Computed values

Task: estimate the PBEsol result for the neutral Al self-interstitial (Alᵢ) in AlIn₂PAs₂ (space group Cm) (30-atom supercell, elemental reference states) (remark: doubtful).
Answer: energy of formation 2.7 eV

Task: estimate the PBE result for Si replacing Al (Si_Al) in ordered In₀.₅Al₀.₅Sb (space group P3m1) (doped at 1 in 9, biaxially strained by -1.2% in the (0001) plane).
Answer: unit cell dimension a 4.477 Å, unit-cell edge length c 7.510 Å, doped-site bond distance d_avg, averaged over the 4 nearest neighbours 2.690 Å and ΔV/V (per-atom volumes) 0.099 %

Q: What does LDA give for a neutral Te monovacancy (V_Te) in HfSTe (space group P6̄m2) (24-atom supercell, elemental reference states) (remark: doubtful: it includes the strain energy of another functional's geometry)?
A: The energy of formation is 1.7 eV.

Task: estimate the LDA result for TiSiO₄ (space group Cmmm) (remark: doubtful).
Answer: static εr 62
Experiment gives Ti0.5Si0.5O2 (alloy) a static permittivity of 23 (sol-gel film calcined at 600 C, 0.5 kHz to 13 MHz, approximate).